Ir3Rh12Ni (P4/mmm) was studied in r2SCAN meta-GGA, where its site moments (Ni) equals 0.90 μB.